K2NiF4-type Sr$_2$MnO$_4$ / r²SCAN+U fit to orders, Monte Carlo / T_N from exchange constants fitted to spin-configuration energies: 69 K [experiment: Néel temperature 170 K (β, K2NiF4 type, approximate)]
MgCrSiO$_4$ in Imma, no. 74, transition: Néel / r²SCAN+rVV10 fit to orders, Monte Carlo / T_N from exchange constants fitted to spin-configuration energies: 170 K
TlCoF$_6$ in Fm$\bar{3}$m, no. 225, transition: Néel / r²SCAN+U fit to orders, Monte Carlo / T_N from exchange constants fitted to spin-configuration energies: 37 K
AlRuO$_4$ in I4$_1$md, no. 109, transition: Néel / r²SCAN fit to orders, Monte Carlo / T_N from exchange constants fitted to spin-configuration energies: 193 K
perovskite KVF3 in Pm-3m, transition: Néel / r²SCAN+U fit to orders, Monte Carlo / T_N from exchange constants fitted to spin-configuration energies: 102 K [experiment: Néel temperature 120 K (perovskite)]
Ni3Se2S in P63/mmc, transition: Néel / r²SCAN fit to orders, Monte Carlo / T_N from exchange constants fitted to spin-configuration energies: 958 K
LiFe$_2$AsO$_6$ in Pmn2$_1$, no. 31, transition: Néel / r²SCAN+U fit to orders, Monte Carlo / T_N from exchange constants fitted to spin-configuration energies: 323 K
Ba$_5$Mo$_2$Tc$_2$O$_{15}$ in P$\bar{3}$m1, no. 164, transition: Néel / r²SCAN+U fit to orders, Monte Carlo / T_N from exchange constants fitted to spin-configuration energies: 233 K